Computed values

We ran HISS on Ge replacing Si neighboring a vacant N site in β-Si3N4 (at the N site with 3 Si neighbors (average distance 1.74 Å), spin moment 0 μB in the -1 charge state and 1 μB in the -2 charge state, with the -1 charge state in a metastable structure) (remark: such values missed their lab check) and found that its emission FWHM at 0 K for hole capture in charge state -2 is 0.60 eV.
We ran HSE06 on Zr replacing Hf neighboring an interstitial H atom in monoclinic HfO2 (spin state with total moment 1 μB for defect charge 0 and 0 μB for defect charge -1, metastable form of the defect at charge 0) (remark: one charge is never the lowest (negative U); the host also self-traps holes; such values missed their lab check) and found that its emission FWHM at 0 K for hole capture in charge state -1 is 0.57 eV.
We ran HISS on an interstitial C atom neighboring an interstitial H atom in Si (net magnetization 0 μB (q = +1), 1 μB (q = 0)) (remark: such values missed their lab check) and found that its free-to-bound emission linewidth at 0 K (electron capture in charge state +1) is 0.04 eV and its emission FWHM at 0 K for hole capture in charge state 0 is 0.16 eV.
When an interstitial Ir atom in 4H-SiC (net magnetization 0 μB (q = +3), 1 μB (q = +2)) is calculated with HISS (remark: one charge is never the lowest (negative U); such values missed their lab check), the free-to-bound emission linewidth at 0 K (electron capture in charge state +3) is 0.35 eV and the emission FWHM at 0 K for hole capture in charge state +2 is 0.47 eV.